Simulation summary

* low-density a-InGaZnO4 model with ρ = 5.24 g·cm⁻³, O atom (bonded to 1 In and 2 Ga; 2.91 Å from the defect) at an O vacancy holding one H (charge +1; as H on metal; the missing O was bonded to 1 In, 1 Ga and 1 Zn; nearest metals Zn at 1.8 Å, In at 2.0 Å, Ga at 2.8 Å, Zn at 3.0 Å and Zn at 3.3 Å): HSE06 on r2SCAN geometries (remark: such values missed their lab check; a learned potential made the glass; the structure isn't a minimum in HSE06) quadrupole coupling C_Q of ¹⁷O 5.54 MHz